formula & symmetry & functional & remark & result \\
\hline
Zr$_{5}$Au$_{3}$B & P6$_{3}$/mcm, hexagonal & DFT (r2SCAN) & - & average net Bader charge per Zr atom 1.51 e; average net Bader charge per Au atom -1.92 e; average net Bader charge per B atom -1.82 e \\
ScPd4Sn & C2/m & DFT (r2SCAN) & - & D(E$_{F}$) 0.48 per eV per atom \\
ordered AlSb$_{0.5}$As$_{0.5}$ & P$\bar{4}$m2, tetragonal & GW (G₀W₀@r²SCAN) & - & theoretical minimum direct energy gap 1.62 eV; QP renormalization factor Z$_{VBM}$ 0.78; quasiparticle weight at the conduction band minimum 0.79; theoretical E$_{g}$^SOC 1.45 eV; theoretical spin-orbit-corrected direct band-gap energy 1.45 eV \\
BaPdCu & P$\bar{6}$m2, hexagonal & DFT (r2SCAN) & - & volume-normalized absorption cross section of a small nanosphere in water (400–700 nm) 18 μm²/μm³; volume-normalized absorption cross section of a small nanosphere in water (700–1350 nm) 7.9 μm²/μm³ \\
SrHo$_{2}$CuO$_{5}$ & Pnma, orthorhombic & hybrid DFT (HSE06) & 4f moments left out & highest Cu on-site moment magnitude within atom-centered spheres 0.71 μB \\
Sc$_{4}$PdInGa$_{2}$ & R$\bar{3}$m, rhombohedral & DFT (r2SCAN) & - & volume-normalized absorption cross section of a small nanosphere in water (400–700 nm) 15 μm²/μm³; volume-normalized absorption cross section of a small nanosphere in water (700–1350 nm) 6.2 μm²/μm³ \\
Ba$_{5}$SrMg$_{6}$ & Immm, orthorhombic & DFT (r2SCAN) & - & electric field gradient (EFG) V$_{zz}$ at strontium nuclei 0.68 ×10²¹ V/m²; Sr-site field-gradient asymmetry parameter 0.44; magnitude of e²qQ/h at the Sr site 5.04 MHz; highest nuclear quadrupole resonance frequency of strontium 0.826 MHz \\
Mg$_{4}$NiIr & P4/mmm, tetragonal & DFT (r2SCAN) & - & Ni 3d partial density of states at the Fermi level per eV per Ni atom 0.61; Ir 5d partial density of states at the Fermi level per eV per Ir atom 0.26 \\
La$_{2}$CuIn$_{7}$ & P4mm, tetragonal & DFT (r2SCAN) & - & D(E$_{F}$) 0.30 per eV per atom \\
CrPd$_{6}$Al & Cmmm, orthorhombic & DFT (r2SCAN) & - & electric field gradient (EFG) V$_{zz}$ at chromium nuclei -1.27 ×10²¹ V/m²; Cr-site field-gradient asymmetry parameter 0.84; magnitude of e²qQ/h at the Cr site 4.61 MHz; highest nuclear quadrupole resonance frequency of chromium 2.56 MHz; electric field gradient (EFG) V$_{zz}$ at aluminum nuclei 1.74 ×10²¹ V/m²; Al-site field-gradient asymmetry parameter 0.10 \\
MgZnO2 & R-3m & DFT (r2SCAN) & - & average net Bader charge per Mg atom 1.76 e; average net Bader charge per Zn atom 1.03 e; average net Bader charge per O atom -1.40 e \\
VWCr$_{14}$ & Cmmm, orthorhombic & DFT (r2SCAN) & - & average atomic basin volume of vanadium from Bader analysis 11.2 Å³; average atomic basin volume of tungsten from Bader analysis 18.8 Å³; average atomic basin volume of chromium from Bader analysis 12.8 Å³ \\
CsBaHg$_{4}$ & P6/mmm, hexagonal & DFT (r2SCAN) & - & reflection dip wavelength λ$_{dip}$ 460 nm; reflectivity at the bottom of the spectral dip 34 % \\
Ca$_{2}$LaGa$_{6}$ & P6/mmm, hexagonal & DFT (r2SCAN) & - & modulus of rigidity 46.1 GPa; Young's modulus E 110 GPa; Poisson's ratio σ 0.19; density ρ 5.05 g/cm³; bulk modulus 57.2 GPa; A$_{U}$ 0.38 \\
Li$_{2}$BeGeO$_{4}$ & I$\bar{4}$, tetragonal & DFT (r2SCAN) & - & electric field gradient (EFG) V$_{zz}$ at beryllium nuclei -0.015 ×10²¹ V/m²; Be-site field-gradient asymmetry parameter 0.00; magnitude of e²qQ/h at the Be site 0.019 MHz; highest nuclear quadrupole resonance frequency of beryllium 0.010 MHz; electric field gradient (EFG) V$_{zz}$ at germanium nuclei -0.72 ×10²¹ V/m²; Ge-site field-gradient asymmetry parameter 0.00 \\
Sc$_{3}$Ru$_{2}$Ag & P4/mmm, tetragonal & DFT (r2SCAN) & - & real part of the relative permittivity at 633 nm -0.50; imaginary permittivity ε″ at 633 nm 13 \\